Simulation summary

Compound  Case  Method  Remark  Excess energy of Mn on a substitutional site over the most favorable Mn configuration there [eV]  Energy of the Mn interstitial/interstitialcy relative to the lowest-energy Mn configuration there [eV]
Mn transport along the coincidence interface of Cu(111) with α-Al$_2$O$_3$(0001), Al-terminated  13:4 lattice match, 13.9° rotation, strains of -4.2% and -4.2% in Al$_2$O$_3$  DFT (r2SCAN)  this method missed its lab check; an idealized interface; the cell's two interfaces act on each other across the thin layer  0.00  0.69